DFT results

Task: estimate the PBEsol on HSE06 geometries result for the Li–Sc complex (Li_{Al}–Sc_{Al}) in 2H-AlN (charge -1, spin 1/2, about Cs symmetry, nucleus: Sc with 5 N at 2.03 to 2.78 Å, part of the defect, 2.05 Å from the atom with the most spin) (remark: transition-metal guests' couplings missed their lab check).
Answer: ⁴⁵Sc isotropic hfc constant -14.6 MHz and axial ⁴⁵Sc HFC parameter b (A∥ = A_iso + 2b) 3.86 MHz